Simulation summary

orthorhombic RhGaS (No. 31), -2% strain applied along the [010] axis by PET-MAD-S 1.6 (machine-learned potential) (remark: without LO-TO splitting) → top zone-centre optical mode 382 cm⁻¹
trigonal RuIrPbO6 (No. 149), at 8 gigapascals by GGA-PBEsol (remark: without LO-TO splitting) → top zone-centre optical mode 621 cm⁻¹